Compound  Case  Theory  Remark  Result
β-Si3N4(0001) with 6.0 OH and 6.0 NH per nm², carrying the product of O-H* + MoO2Br2 → O-MoO2Br* + HBr  H2 adsorbed, 1.50 nm² cell, gas at 10 Pa  transition-state theory on HSE06-D3(BJ)//r2SCAN+rVV10  not checked against measurements; the reference surface relaxed to a lower form; the slab has a lower form  base-10 logarithm of the equilibrium fractional coverage of the intact adsorbate at 250 °C, without reactions -7.9
pristine (100) surface of TiN  MoO2Cl2 adsorbed on a full inhibitor layer of bis(dimethylamino)dimethylsilane (bound by SiMe2(NMe2)2 → SiC4H12N* + C2H6N*; 1.1 per nm²), 1.78 nm² cell, gas at 10 Pa  transition-state theory on r2SCAN+rVV10  not checked against measurements; with estimated vibrations  base-10 logarithm of the equilibrium fractional coverage of the intact adsorbate at 400 °C, without reactions 0.0
bare (110) face of molybdenum  bis(tert-butylimido)bis(dimethylamido)molybdenum adsorbed on a full inhibitor layer of aniline (bound by aniline → C6H6N* + ½ H2; 2.6 per nm²), less one molecule per cell,, 1.54 nm² cell, gas at 10 Pa  transition-state theory on rev-vdW-DF2//r2SCAN+rVV10  not checked against measurements; with estimated vibrations  base-10 logarithm of the equilibrium fractional coverage of the intact adsorbate at 250 °C, without reactions -8.0
amorphous Al₂O₃ with 7.2 OH/nm²  isopropoxodimethylaluminium adsorbed on a full inhibitor layer of (dimethylamino)trimethylsilane (bound by SiMe3(NMe2) + H* → SiC3H9* + C2H7N; 2.7 per nm²), 1.11 nm² cell, gas at 10 Pa  transition-state theory on HSE06-D3(BJ)//r2SCAN+rVV10  not checked against measurements; one patch of a glass that a learned potential made; the slab has a lower form; with estimated vibrations  base-10 logarithm of the equilibrium fractional coverage of the intact adsorbate at 250 °C, without reactions -7.0
SiOCH, modeled as methylated amorphous SiO₂ with 2.8 Si-CH₃ and 1.4 OH per nm²  hexanethiol adsorbed, 1.45 nm² cell, gas at 10 Pa  transition-state theory on HSE06-D3(BJ)//r2SCAN+rVV10  not checked against measurements; one patch of a glass that a learned potential made; the slab may have a lower form  base-10 logarithm of the equilibrium fractional coverage of the intact adsorbate at 250 °C, without reactions -5.0
amorphous TiO₂ with 4.1 OH/nm²  MoCl5 adsorbed on a full inhibitor layer of acetic acid (bound by AcOH + OH* → C2H3O2* + H2O; 4.1 per nm²), less one molecule per cell,, 1.46 nm² cell, gas at 10 Pa  transition-state theory on HSE06-D3(BJ)//r2SCAN+rVV10  not checked against measurements; one patch of a glass that a learned potential made; with estimated vibrations  base-10 logarithm of the equilibrium fractional coverage of the intact adsorbate at 400 °C, without reactions -4.8
bare Ru(0001)  bis(ethylcyclopentadienyl)ruthenium adsorbed on a full inhibitor layer of (dimethylamino)trimethylsilane (bound by SiMe3(NMe2) → SiC5H14N* + ½ H2; 1.9 per nm²), less one molecule per cell,, 1.57 nm² cell, gas at 10 Pa  transition-state theory on r2SCAN+rVV10  not checked against measurements; with estimated vibrations  base-10 logarithm of the equilibrium fractional coverage of the intact adsorbate at 250 °C, without reactions -2.7
amorphous HfO2 with 6.7 OH per nm²  (cyclopentadienyl)tris(dimethylamido)hafnium adsorbed on a full inhibitor layer of acetic acid (bound by AcOH + OH* → C2H3O2* + H2O; 6.7 per nm²), less one molecule per cell,, 1.19 nm² cell, gas at 10 Pa  transition-state theory on ωB97M-V//r2SCAN+rVV10  not checked against measurements; a better pose may have been missed; one patch of a glass that a learned potential made; with estimated vibrations  base-10 logarithm of the equilibrium fractional coverage of the intact adsorbate at 250 °C, without reactions -7.5